Computed values

When the reaction C4H7O2* + H* → nPrCOOH at a full inhibitor layer of butanoic acid (bound by nPrCOOH + OH* → C4H7O2* + H2O; 4.5 per nm²) on amorphous Al₂O₃ surface bearing 7.2 OH groups per nm² (slab cell with a surface area of 1.11 nm²) is calculated with r²SCAN+rVV10 (remark: one patch of a glass that a learned potential made; the slab has a lower form), the d_TS(H–O) of the bond formed in the reaction is 1.01 Å, the O–H separation at the saddle point for the bond that breaks is 3.01 Å, the O-Al interatomic distance at the TS geometry (shorter of two bonds broken in the reaction) is 1.91 Å, the longer of the two scissile O–Al bond lengths in the TS geometry is 2.66 Å, the lower bound on the saddle-point imaginary frequency is 124 cm-1 and the zero-point vibrational energy correction to the reaction barrier is -0.07 eV.
When an In atom (bonded to 5 O; 3.81 Å from the defect) at interstitial H (charge -1; as H on metal; nearest metals Zn at 1.7 Å, In at 2.1 Å, Ga at 2.2 Å, In at 3.2 Å and In at 3.7 Å) in amorphous In-Ga-Zn oxide (In:Ga:Zn = 4:1:1) is calculated with HSE06 on r²SCAN geometries (remark: such values missed their lab check, which had only other elements; a learned potential made the glass; usually not the lowest form at this charge; includes a lasting rearrangement of the glass), the ¹¹⁵In C_Q is -411 MHz.
We ran r²SCAN+SOC + Boltzmann transport with a constant mean free path on TaOsTe₄ [Pmn2₁] (relaxed using the r2SCAN functional, a the shortest axis and c the longest) (remark: not checked against measurements; without dispersion, so weakly bound layers or chains may lie too far apart) and found that its orbital contribution to the transverse MR ratio (3-axis avg., B·λ = 100 T·nm) is 3.5 %, its orbital contribution to the transverse MR ratio (3-axis avg., B·λ = 1000 T·nm) is 110 %, its longitudinal orbital magnetoresistance Δρ/ρ at Bℓ = 100 T nm, averaged over three axes is 0.98 % and its longitudinal orbital magnetoresistance Δρ/ρ at Bℓ = 1000 T nm, averaged over three axes is 11 %.
We ran ωB97X-D3(BJ) on the gas-phase reaction MoOF4 + Si(OH)(OSiH3)3 → Mo(OSi(OSiH3)3)(OH)F4 (second reactant: a molecular model of a lone silanol; surface modeled: silica) and found that its Hirshfeld charge of the molybdenum atom in the product is 1.10 e.
We ran RPBE//PBE0-D3(BJ) on the gas-phase reaction Al(N(CH3)2)2(CH3) → AlH(N(CH3)2)(CH3) + CH3NCH2 (remark: the same calculation in ωB97M-V missed its lab check on main-group barriers) and found that its enthalpy barrier at 298 K for one step is 154.8 kJ mol⁻¹.
When the gas-phase silylation Ni(CH2CHCH2)Cp + SiH2Cl2 → Ni(SiHCl2)Cp + CH3CHCH2 is calculated with PBE0-D3(BJ)//ωB97X-D3(BJ) (remark: not checked against measurements; a ground state's spin is unsure), the molar reaction enthalpy Δ_rH at T = 298 K is 41.0 kJ mol⁻¹.
We ran optB88-vdW//r²SCAN+rVV10 on the reaction O-H* + Mo(MeCp)(CO)2(NO) → O-Mo(CO)2(NO)* + MeCpH (Mo(MeCp)(CO)2(NO) = dicarbonyl(methylcyclopentadienyl)(nitrosyl)molybdenum) on β-Si₃N₄(0001) slab carrying 6.0 OH and 6.0 NH surface groups per nm² (slab cell with a surface area of 1.50 nm²) (remark: r2SCAN+rVV10 missed its lab check on barriers; a higher saddle may lie on the way; an unconfirmed saddle; the slab has a lower form) and found that its barrier height measured from the adsorbed state is 1.52 eV and its transition-state energy relative to the separated reactants is 0.62 eV.
We ran PBEsol on r²SCAN geometries on Cl on O's site (1.8 Å into the amorphous Al2O3 from the electrode's outer plane; nearest its centre are Cl at 0.0 Å, W at 2.4 Å and W at 2.4 Å) in a stack of W(110)/a-Al₂O₃/W(110) stack with 6.2 extra O atoms per nm² (remark: atoms' shifts narrowly missed their lab check; one small model of the interface; the stack has a lower, rebuilt form; includes a wider rearrangement of the stack; atoms move off their sites) and found that its defect-induced O 1s core-level binding energy shift (initial-state approximation, single atom at 2.9 Å from the defect centre, lower-valued of 2 groups there) is -0.36 eV, its initial-state O 1s BE shift due to the defect for the atom with the higher of 2 distinct values 2.9 Å from its center is -0.10 eV, its initial-state O 1s core-electron binding energy shift (ΔCEBE) induced by the defect on one atom lying 3.0 Å from its centre, the 3rd of 3 classes at that radius from highest to lowest value is -1.02 eV, its defect-induced initial-state O 1s binding-energy shift for one atom 3.0 Å from the defect center (2nd highest value among 3 site types at that distance) is -0.16 eV, its defect-induced O 1s BE shift without final-state effects (one atom 3.0 Å from the defect center, maximum signed value of the 3 site types there) is 0.90 eV and its initial-state Al 2p binding energy shift due to the defect, for a single atom 3.0 Å from the defect centre is -0.20 eV.